| crystal | case | functional | remark | formal-charge ionic polarization [μC/cm²] |
|---|---|---|---|---|
| rutile TiO2 with 1 In for Ti and 1 F for O in 8 formula units | lowest arrangement found, stress-free, space group Cm, the ideal rutile cell's axes a ≤ b | DFT (PBEsol) | not checked against measurements; the cell is polar, so this may be a frozen ferroelectric's response; undoped rutile TiO2 comes out much too soft; includes local shifts around the defects | 5.5 |
| Al-doped rutile TiO2 with 1 Al replacing Ti and 1 interstitial H per 8 formula units | lowest-energy configuration found, (110) film under 0% biaxial strain, space group P1, ideal rutile axes with a ≤ b | DFT (PBEsol) | not checked against measurements; the cell is polar, so this may be a frozen ferroelectric's response; undoped rutile TiO2 comes out much too soft; includes local shifts around the defects | 11.9 |
| anatase TiO2 with 2 In for Ti and 1 W for Ti in 8 formula units | lowest arrangement found, stress-free, space group P1, the ideal anatase cell's axes a ≤ b | DFT-LDA | not checked against measurements; the cell is polar, so this may be a frozen ferroelectric's response; includes local shifts around the defects | 5.0 |
| rutile TiO2 with 1 Ga for Ti and 1 Cl for O in 8 formula units | lowest arrangement found, stress-free, space group Cm, the ideal rutile cell's axes a ≤ b | r2SCAN+rVV10 | not checked against measurements; the cell is polar, so this may be a frozen ferroelectric's response; undoped rutile TiO2 comes out much too soft; includes local shifts around the defects | 24.1 |